- BaLuCuFeO₅ (No. 99), (103)-oriented surface, terminated by O over Cu, half a plane of O and LuO, from the bulk band edges: r²SCAN+U ionization potential 4.8 eV
- Sr₃YCoO₆ (No. 167), (011̄2)-oriented surface, terminated by half a plane of Co over O, from the bulk band edges: hybrid DFT (HSE06) ionization potential 5.3 eV
- Mg₃Fe₄V₆O₂₄ (No. 2), (021)-oriented surface, terminated by half a plane of O over O, O, O, O, half a plane of O and O, from the bulk band edges: r²SCAN+U ionization potential 8.2 eV
- SnGeTe₂ (No. 62), (100)-oriented surface, terminated by 2 Te over Sn, from the bulk band edges: hybrid DFT (HSE06) ionization potential 4.7 eV
- BaTeF₆ (No. 43), (100)-oriented surface, terminated by F over F and Ba, from the bulk band edges: hybrid DFT (HSE06) ionization potential 8.7 eV
- Sr₃B₂S₆ (No. 15), (101̄)-oriented surface, terminated by S over Sr, from the bulk band edges: hybrid DFT (HSE06) ionization potential 5.3 eV
- AIS (No. 33), (100)-oriented surface, terminated by AgInS₂ over AgInS₂ and AgInS₂, from the bulk band edges: hybrid DFT (HSE06) ionization potential 6.6 eV
- SmSF (No. 129), (100)-oriented surface, terminated by SmSF over SmSF, from the bulk band edges: DFT (r2SCAN) (remark: 4f levels left out) ionization potential 5.7 eV
- Sr2FeUO6 (P21/c), (010) surface, ending in O over O, from the bulk band edges: r²SCAN+U ionization potential 4.8 eV
- scandium vanadate (No. 63), (112)-oriented surface, terminated by O over O, O and VO, from the bulk band edges: hybrid DFT (HSE06) ionization potential 8.9 eV
- Al₃O₃N (No. 62), (110)-oriented surface, terminated by half a plane of Al over Al₂O₃N and Al, from the bulk band edges: hybrid DFT (HSE06) ionization potential 6.3 eV
- AgSbSe2F6 (C2/c), (100) surface, ending in Se over F, from the bulk band edges: hybrid DFT (HSE06) ionization potential 6.5 eV
- KNOF₂ (No. 62), (100)-oriented surface, terminated by 2 F over K, from the bulk band edges: DFT (r2SCAN) ionization potential 7.5 eV
- NiVO₃ (No. 2), (001)-oriented surface, terminated by Ni over 3 O, from the bulk band edges: hybrid DFT (HSE06) ionization potential 5.4 eV
- C-type thulia, (110)-oriented surface, terminated by Tm over 3 O, from the bulk band edges: DFT (r2SCAN) (remark: 4f levels left out) ionization potential 5.3 eV
- Cd2SnGeP4 (I-4), (110) surface, ending in P over CdSn, from the bulk band edges: DFT (r2SCAN) ionization potential 5.3 eV
- Gd₂Mo₄O₁₅ (No. 2), (11̄0)-oriented surface, terminated by O over Gd and O, from the bulk band edges: DFT (r2SCAN) ionization potential 7.0 eV
- BeO (P42/mnm), (110) surface, ending in half a plane of Be2O2 over Be, from the bulk band edges: hybrid DFT (HSE06) ionization potential 8.3 eV
- BaZrO3 (Imma), (010) surface, ending in BaO over ZrO2, from the bulk band edges: hybrid DFT (HSE06) ionization potential 4.7 eV
- strontium pyrovanadate (No. 12), (111̄)-oriented surface, terminated by 2 O over V, from the bulk band edges: hybrid DFT (HSE06) ionization potential 8.1 eV
- BaSi2-type barium digermanide, (001)-oriented surface, terminated by Ba over 2 Ge, from the bulk band edges: hybrid DFT (HSE06) ionization potential 3.1 eV
- Ag₃In₂(PO₄)₃ (No. 15), (100)-oriented surface, terminated by O over O and O, from the bulk band edges: DFT (r2SCAN) ionization potential 6.4 eV
- Cu₅V₂O₁₀ (No. 14), (001)-oriented surface, terminated by Cu over 2 O, CuO and CuVO, from the bulk band edges: hybrid DFT (HSE06) ionization potential 7.4 eV
- CsSbS2 (P21/c), (100) surface, ending in Sb over S, from the bulk band edges: r²SCAN+rVV10 ionization potential 4.8 eV
- Ge₂TeSe (No. 26), (100)-oriented surface, terminated by GeSe over GeTe, from the bulk band edges: hybrid DFT (HSE06) ionization potential 4.8 eV
- lammerite (Cu3(AsO4)2) (P21/c), (010) surface, ending in 2 O over Cu, from the bulk band edges: hybrid DFT (HSE06) ionization potential 8.2 eV
- CuGaTeS (No. 9), (010)-oriented surface, terminated by Ga over TeS, from the bulk band edges: DFT (r2SCAN) ionization potential 5.0 eV
- InSiTe₃ (No. 162), (101̄3)-oriented surface, terminated by Te over Te, SiTe, In, Te and Te, from the bulk band edges: r²SCAN+rVV10 ionization potential 5.4 eV
- Ga₂VMoO₆ (No. 15), (110)-oriented surface, terminated by O over V, from the bulk band edges: r²SCAN+U ionization potential 5.9 eV
- VB₂O₄ (No. 15), (100)-oriented surface, terminated by B over O, from the bulk band edges: r²SCAN+U ionization potential 4.7 eV
- Gd₃CI₃ (No. 11), (001)-oriented surface, terminated by 2 I over Gd, from the bulk band edges: hybrid DFT (HSE06) ionization potential 3.3 eV
- AgHfF₅ (No. 71), (001)-oriented surface, terminated by F over AgHfF₃, from the bulk band edges: hybrid DFT (HSE06) ionization potential 8.4 eV